Simulation summary

Compound	System	Method	Remark	Energy change from the isolated neutral dangling bond and gaseous HCl to the initial state [eV]	Final-state energy relative to the isolated neutral dangling bond and gas-phase HCl [eV]
trivalent Si center back-bonded to two Si atoms and one O atom near the Si(001)/Al2O3 interface	0.6 Å into the Si from interface 2, the lower (001) face of Si against Al2O3, total charge 0, reaction: Si• + HCl → Si-Cl + H	HISS	one path at one site in one model; the released atom ends up bonded, not free; an end point may not be fully relaxed; not checked against measurements	0.94	-0.39